crystal	system	method	remark	result
a-SiO2 with an OH site density of 4.1 sites/nm²	reaction O-H* + Mo(PhEt)2 → O-Mo(PhEt)(PhEt·H)* (Mo(PhEt)2 = bis(ethylbenzene)molybdenum) at a full inhibitor layer of (dimethylamino)trimethylsilane (bound by SiMe3(NMe2) + H* → SiC3H9* + C2H7N; 2.8 per nm²), less one molecule per cell,, slab cell with a surface area of 1.45 nm²	ωB97M-V//r²SCAN+rVV10	not checked against measurements; one patch of a glass that a learned potential made; the slab has a lower form	ΔE, separated reactants → adsorbed products -0.15 eV
clean (111) surface of copper	reaction Si(nPr)Cl3 → SiC3H7Cl2* + Cl* (Si(nPr)Cl3 = trichloro(propyl)silane), slab cell with a surface area of 0.88 nm²	optB88-vdW//r²SCAN+rVV10	not checked against measurements	ΔE, separated reactants → adsorbed products -1.04 eV
formation of cyclo[C(CH2CH3)(O)CCHCHCHCH]* and H* from cyclo[C(CH2CH3)(O)CHCHCHCHCH]* on the Mo(321) facet	-	RPBE//rev-vdW-DF2	not checked against measurements	reaction energy for separately adsorbed reactants and products 0.07 eV
bare Nb(110)	etch step XeF2(g) → F (on 3 Nb) + XeF (on 3 Nb) (XeF2 breaking its Xe-F bond), 1.23 nm² cell	r²SCAN+rVV10	not checked against measurements	reaction energy with the separated reactants as the zero of energy -4.80 eV
H-saturated 4H-SiC(000-1) with single-bilayer steps	reaction Cl(g) + H* → HCl(g) (abstraction by a radical) at a surface Si atom at a step's edge, lateral cell area of 2.62 nm²	rev-vdW-DF2//r²SCAN+rVV10	not checked against measurements; a carrier lies partly on the slab's underside	overall reaction energy, from separated reactants to separated products -0.74 eV
CH3CH(CH3)OH(ads) → CH3CH(CH2)OH(ads) + H(ads) on the Ir(111) surface	-	r²SCAN+rVV10//rev-vdW-DF2	not checked against measurements	reaction energy for separately adsorbed reactants and products -0.34 eV
elementary step *Al(N(CH3)3) → *Al + *N(CH3)3 over Rh(111)	-	rev-vdW-DF2	this method puts whole depositions too far uphill	reaction energy for separately adsorbed reactants and products 0.29 eV
the reaction Ti(N(CH3)2)4* → Ti(CH3NCH2)(N(CH3)2)3* + H* on Al-terminated Al3Ti(110)	-	r²SCAN+rVV10//rev-vdW-DF2	this method puts whole depositions too far uphill	reaction energy for separately adsorbed reactants and products 0.14 eV
amorphous Si3N4 with surface densities of 4.3 NH2 and 4.3 NH per nm²	reaction NH2* + MeSO3H → O3SMe* + NH3 (MeSO3H = methanesulfonic acid), slab cell with a surface area of 1.16 nm²	rev-vdW-DF2//r²SCAN+rVV10	not checked against measurements; its edge-sharing tetrahedra may be unusually reactive; one patch of a glass that a learned potential made; the slab has a lower form	ΔE, separated reactants → adsorbed products -1.28 eV; energy of the separated products relative to the separated reactants -0.96 eV; by-product desorption energy 0.32 eV
dissociation of adsorbed cyclo[CH(SiI)CHCHCHCH] into adsorbed Cp and SiI on the Si-terminated (10-11) surface of hexagonal MoSi2	-	optB88-vdW//rev-vdW-DF2	not checked against measurements	reaction energy for separately adsorbed reactants and products 0.46 eV
amorphous SiOₓ with x = 1.75 (modelled as Si40O70)	reaction Si-Si + H2O → Si-OH + H-Si of one molecule with one Si-Si bond, mean over 3 typical bonds	rev-vdW-DF2 on r²SCAN+rVV10 geometries	the same calculation in r2SCAN+rVV10 missed its lab check on reaction energies; the glass is a bond-switching model; many such bonds gave no path	ΔE_r with respect to the isolated gas molecule and the empty glass host (exothermic if < 0) -0.10 eV
bare Ru(0001)	reaction Ru(EtCp)2 → C14H17Ru* + H* (by C-H scission; Ru(EtCp)2 = bis(ethylcyclopentadienyl)ruthenium) at a full inhibitor layer of benzenethiol (bound by PhSH → C6H5* + S* + ½ H2; 1.9 per nm²), less one molecule per cell,, 1.57 nm² cell	r²SCAN+rVV10	not checked against measurements; no path to this product was searched; the inhibitors move aside, over an unknown barrier	ΔE, separated reactants → adsorbed products -1.89 eV
the reaction CHNH* → HCN* + H* on Al/Co-terminated CoAl(110)	-	rev-vdW-DF2	not checked against measurements	reaction energy for separately adsorbed reactants and products -0.44 eV
clean (110) surface of tungsten	reaction HfI4 → HfI3* + I* at a full inhibitor layer of acetylacetone (enol) (bound by Hacac → C5H7O2* + ½ H2; 2.7 per nm²), slab cell with a surface area of 1.48 nm²	rev-vdW-DF2//r²SCAN+rVV10	not checked against measurements	ΔE, separated reactants → adsorbed products 0.59 eV
the reaction Al(dmap)(CH3)* → Al(CH3)* + dmap* on Al-terminated θ-CuAl2(001)	dmap: 1-dimethylamino-2-propoxide	rev-vdW-DF2	this method puts whole depositions too far uphill	reaction energy for separately adsorbed reactants and products 0.22 eV
monoclinic ZrO2(-111), hydroxylated (4.5 bridging OH per nm²)	reaction MoCl5 → MoCl4* + Cl*, slab cell with a surface area of 1.33 nm²	rev-vdW-DF2//r²SCAN+rVV10	not checked against measurements; other bonds change too	ΔE, separated reactants → adsorbed products -3.09 eV
reaction Ni(dmap)* → Ni* + dmap* on Ni/Si-terminated NiSi(111)	dmap: 1-dimethylamino-2-propoxide	optB88-vdW//rev-vdW-DF2	this method puts whole depositions too far uphill	reaction energy for separately adsorbed reactants and products 0.33 eV
loss of one I atom from adsorbed SiICH3 to the surface, forming SiCH3* and I*, on Si-terminated Mo3Si(110)	-	r²SCAN+rVV10//rev-vdW-DF2	not checked against measurements	reaction energy for separately adsorbed reactants and products -0.22 eV
hydrogenated amorphous silicon, with 10% H (modelled as H12Si108)	reaction Si-H + H2O → Si-OH + H2 of one molecule with one Si-H bond, at one 1.5 Å bond picked for a low transition state, with the attacked Si bonded to H at 1.50, Si at 2.32, Si at 2.37 and Si at 2.38 Å, and the leaving H to 1 Si	r²SCAN+rVV10	this method missed its lab check on reaction energies; a learned potential made the glass; some cells of the glass have a lower form	net reaction energy (zero at infinitely separated molecule and glass, byproduct evolved as free gas, exothermic negative) -0.67 eV
AlH(CH3)Cl(ads) → AlH(CH3)(ads) + Cl(ads) on Al-terminated γ-TiAl(110)	-	rev-vdW-DF2	this method puts whole depositions too far uphill	reaction energy for separately adsorbed reactants and products 0.18 eV
Al(acac)Cl2* → Al(acac)Cl* + Cl* on the Al/Rh-terminated RhAl(110) surface	acac: acetylacetonate	rev-vdW-DF2	this method puts whole depositions too far uphill	reaction energy for separately adsorbed reactants and products -0.26 eV
amorphous Si2N2O (1.7 NH2/nm², 3.4 OH/nm², 3.4 NH/nm²)	reaction O-H* + Ge2H6 → O-GeH3* + GeH4, slab cell with a surface area of 1.18 nm²	ωB97M-V//r²SCAN+rVV10	not checked against measurements; its edge-sharing tetrahedra may be unusually reactive; one patch of a glass that a learned potential made; the slab has a lower form	ΔE, separated reactants → adsorbed products -0.41 eV; energy of the separated products relative to the separated reactants -0.08 eV; by-product desorption energy 0.33 eV
the reaction AlH2(N(CH3)2)* → AlH(N(CH3)2)* + H* on Al/Sc-terminated Al3Sc(111)	-	r²SCAN+rVV10//rev-vdW-DF2	this method puts whole depositions too far uphill	reaction energy for separately adsorbed reactants and products -0.22 eV
Ti(0001) with 7.6 F per nm² on its terrace	etch step *TiF + *F → TiF2(g) (the Ti is an adatom, and takes F from the terrace), 1.19 nm² cell	rev-vdW-DF2//r²SCAN+rVV10	not checked against measurements; its electronic state is in doubt; r2SCAN+rVV10's magnetism here may be an artefact; the initial surface has a lower form	ΔE_rxn (to adsorbed products) 0.22 eV; ΔE_reaction (product adsorbed, most stable form found) 0.03 eV
surface reaction CCCCC(a) → CCC(a) + C2(a) over Si-terminated PtSi(011) (axes b < a < c)	-	rev-vdW-DF2	not checked against measurements; the surface itself rearranges	reaction energy for separately adsorbed reactants and products 1.40 eV
Si(100)-2×1:H, with a single H on every dimer atom	reaction Si-H* + SiH3(NSi2H6) → Si-NSi2H6* + SiH4, slab cell with a surface area of 1.18 nm²	ωB97M-V//r²SCAN+rVV10 with a CCSD(T) cluster correction	not checked against measurements	ΔE, separated reactants → adsorbed products -0.44 eV; energy of the separated products relative to the separated reactants -0.25 eV; by-product desorption energy 0.19 eV
reaction Hdmap* → dmap* + H* on Si-terminated NiSi2(111)	Hdmap: 1-dimethylamino-2-propanol, dmap: 1-dimethylamino-2-propoxide	rev-vdW-DF2	not checked against measurements	reaction energy for separately adsorbed reactants and products -1.11 eV
a-HfO2 with an OH site density of 6.7 sites/nm²	reaction O-H* + SiMe3Cl → O-SiMe3* + HCl (SiMe3Cl = chlorotrimethylsilane), slab cell with a surface area of 1.19 nm²	HSE06-D3(BJ)//r²SCAN+rVV10	not checked against measurements; one patch of a glass that a learned potential made	energy of the separated products relative to the separated reactants -0.32 eV
a-Al2O3 with an OH site density of 7.2 sites/nm²	reaction OH* + HCOOH → O2CH* + H2O, slab cell with a surface area of 1.11 nm²	optB88-vdW//r²SCAN+rVV10	not checked against measurements; one patch of a glass that a learned potential made; other bonds change too; the slab has a lower form	energy of the separated products relative to the separated reactants -0.09 eV; by-product desorption energy 1.13 eV
reaction Al(CH3)(Cp)* → Al(CH3)* + (Cp)* on Al/Ir-terminated IrAl(110)	-	optB88-vdW//rev-vdW-DF2	this method puts whole depositions too far uphill	reaction energy for separately adsorbed reactants and products 0.06 eV
reaction Ni(acac)* → Ni* + acac* on Al/Ni-terminated NiAl(110) precovered with 12.8 Al per nm²	0.94 nm² cell, acac: acetylacetonate	r²SCAN+rVV10//rev-vdW-DF2	this method puts whole depositions too far uphill; an adsorbed state may be short-lived; the surface itself rearranges	reaction energy for separately adsorbed reactants and products -0.95 eV
loss of one F atom from adsorbed AlHF to the surface, forming AlH* and F*, on Al-terminated RuAl(100)	-	rev-vdW-DF2	this method puts whole depositions too far uphill	reaction energy for separately adsorbed reactants and products 0.29 eV